{"compound": "NbTa₂CN₂", "space_group": "Amm2", "system": "(010) facet, 18.3 Å film", "method": "MACE-MPA-0 (machine-learned potential)", "E_surf [J m-2]": 2.52}